Calculated properties

Crystal  Symmetry  System  Method  Calculated Kane energy E$_P$ of the lowest direct interband transition [eV]
RbTlSbF$_5$  Cm, No. 8  gap: HSE06, wavelength: 589, thickness: 500  r2SCAN+rVV10  1.33
Lu$_2$MgTiO$_6$  P2$_1$/c, No. 14  gap: HSE06, wavelength: 589, thickness: 500  r2SCAN  0.15
NaLiBe$_2$As$_2$  P4/nmm, No. 129  gap: HSE06, wavelength: 589, thickness: 500  r2SCAN+rVV10  0.10
K$_3$Au(N$_3$)$_2$  P$\bar{3}$m1, No. 164  gap: HSE06, wavelength: 589, thickness: 500  r2SCAN+rVV10  4.49
Ba3SiO5  I4/mcm  gap: G0W0, wavelength: 589, thickness: 500  r2SCAN  0.00
Rb$_2$PdS$_6$  P4$_2$/m, No. 84  gap: HSE06, wavelength: 589, thickness: 500  r2SCAN+rVV10  0.01
BaLuCuSe$_3$  Cmcm, No. 63  gap: HSE06, wavelength: 589, thickness: 500  r2SCAN  0.00
perovskite YMnO$_3$  -  gap: HSE06, wavelength: 589, thickness: 500  r2SCAN+U  0.00
Hg$_2$BrCl  I4mm, No. 107  gap: HSE06, wavelength: 589, thickness: 500  r2SCAN+rVV10  6.24
La3Au3Sb4  I-43d  gap: HSE06, wavelength: 589, thickness: 500  r2SCAN+rVV10  0.19
RbKO  Pnma, No. 62  gap: HSE06, wavelength: 589, thickness: 500  r2SCAN+rVV10  0.00
Ag2PdCl5  P-1  gap: HSE06, wavelength: 589, thickness: 500  r2SCAN  2.24
LiAuS  Cmme, No. 67  gap: HSE06, wavelength: 589, thickness: 500  r2SCAN+rVV10  0.78
K$_2$P$_2$S$_6$  Immm, No. 71  gap: HSE06, wavelength: 589, thickness: 500  r2SCAN+rVV10  0.00
BeCO$_3$  Ama2, No. 40  gap: HSE06, wavelength: 589, thickness: 500  r2SCAN  0.01
Cu$_6$TaVS$_8$  F$\bar{4}$3m, No. 216  gap: HSE06, wavelength: 589, thickness: 500  r2SCAN  0.00